Computed values

PET-OMat-S (machine-learned potential) gives Ba4Au3 [C2/m] a volume of 43.7 Å³ per atom.
rVV10 predicts that NbPtS4 [P2/m] has a volume of 20.3 Å³ per atom.
MACE-MPA-0 (machine-learned potential) predicts that Sc6Bi3SbTe2 [C2] has a volume of 26.5 Å³ per atom.
HSE06 hybrid DFT predicts that LiCuGa2Se4 [I-42m] has a volume of 22.5 Å³ per atom.
r2SCAN meta-GGA gives AlB3P2As2 [P3m1] a volume of 14.6 Å³ per atom.
DFT-LDA predicts that Nb2RhAl3 [P63/mmc] has a volume of 15.0 Å³ per atom.
GGA-PBEsol predicts that CsAlSe2 [Ama2] has a volume of 37.2 Å³ per atom.
r2SCAN+D3(BJ) predicts that TeAsCl [P63mc] has a volume of 26.8 Å³ per atom.
PET-MAD-S 1.6 (machine-learned potential) predicts that Pd5Ag2Au2Sn3 [Imm2] has a volume of 17.3 Å³ per atom.
HSE06 hybrid DFT gives UPtGa [P-62m] a volume of 19.8 Å³ per atom.
r2SCAN+D4 predicts that ordered In0.6Ga0.4As0.2Sb0.8 [Imm2] has a volume of 30.9 Å³ per atom.
r2SCAN meta-GGA predicts that Tl2CrF6 [P-3m1] has a volume of 15.4 Å³ per atom.